With BEEF-vdW, we obtain for KNiGaF6 in P312 a largest on-site spin moment of 1.702 μB. With mTASK, we obtain for CrUBa2O6 in No. 225 a largest on-site spin moment of 3.027 μB. With BLYP, we obtain for MnCd7SeTe7 in Pmm2 a largest on-site spin moment of 4.470 μB. With DFT (PBEsol), we obtain for YGdO4 in No. 8 (using the LuYO4 cell parameters) a largest on-site spin moment of 6.772 μB. With MGGAC, we obtain for MnK3Cl5 in No. 140 (ferromagnetic) a largest on-site spin moment of 4.489 μB. Experiment gives FeBiO3 (perovskite, R3c) an ordered moment of 3.7 μB (for Fe, neutron diffraction). Calculations on T-phase FeBiO3 with MGGAC yield a largest on-site spin moment of 4.036 μB. Calculations on MoNiF6 in No. 148 with PBEsol+SOC yield a largest on-site spin moment of 1.521 μB and a maximum absolute m_orb over all atomic sites of 0.143 μB. Calculations on WUB4 in No. 65 ((001) in-plane biaxial strain of +3%) with AM05+SOC (remark: doubtful) yield a largest on-site spin moment of 0.023 μB. With r2SCAN meta-GGA, we obtain for IrNa2F6 in No. 162 ((0001)-plane biaxial strain: +1%, cell clamped out of plane) a largest on-site spin moment of 0.606 μB. With r2SCAN meta-GGA, we obtain for SnMnAgTlI6 in No. 146 a largest on-site spin moment of 4.475 μB. With r2SCAN meta-GGA, we obtain for AgGdOSe in No. 129 ((001) in-plane biaxial strain of +4.5%) a largest on-site spin moment of 6.754 μB, a strain energy per atom of 33.29 meV/atom and an average in-plane stress (σxx + σyy)/2 (tensile > 0) of 5.914 GPa. Calculations on NdLa3Te4Cl4 in No. 25 with B3PW91 yield a largest on-site spin moment of 2.890 μB. Calculations on CsOsF6 in R-3m with r2SCAN meta-GGA yield a largest on-site spin moment of 2.286 μB. Calculations on IrFe5 in No. 38 ([100]–[001] shear strain: +0.75%) with r2SCAN meta-GGA (remark: doubtful) yield a largest on-site spin moment of 2.797 μB. With HSE06 hybrid DFT, we obtain for Fe7CaO12 in No. 204 (using the CaZn7O12 cell parameters) a largest on-site spin moment of 4.140 μB. Calculations on UKF6 in No. 148 with HSE06 hybrid DFT yield a largest on-site spin moment of 1.074 μB. With MN12-SX, we obtain for FeCrNa6Si2C2O14 in No. 6 ([010]–[100] shear strain: +0.75%) (remark: not the ground state) a largest on-site spin moment of 4.305 μB. With rev-vdW-DF2, we obtain for NiInCu2F8 in No. 65 a largest on-site spin moment of 1.635 μB. Calculations on MnMg4Se4Te in No. 82 with DFT-LDA yield a largest on-site spin moment of 4.153 μB, a MCA energy (positive for easy-axis anisotropy) of -0.001 meV/atom, a MCA energy density (+ easy axis, − easy plane) of -0.005 MJ/m³ and a μ_orb of the most magnetic element of 0.022 μB. With DFT (PBEsol), we obtain for CuSr2F6 in No. 64 (+0.5% uniaxial deformation along [100]) a largest on-site spin moment of 0.700 μB, a strain energy per atom of 0.066 meV/atom and a stress along the uniaxial loading direction (positive for tension) of 0.475 GPa. With WC, we obtain for cubic VBaO3 (remark: doubtful) a largest on-site spin moment of 0.011 μB. With MGGAC, we obtain for FeRuMg2O6 in No. 146 (R3 chemical order, 77% hetero-pairs) (remark: doubtful) a largest on-site spin moment of 4.128 μB. Calculations on NiLaBaSbO6 in No. 8 with r2SCAN meta-GGA yield a largest on-site spin moment of 1.684 μB. Calculations on Cr2S2ClI in No. 25 with rev-vdW-DF2 yield a largest on-site spin moment of 2.921 μB.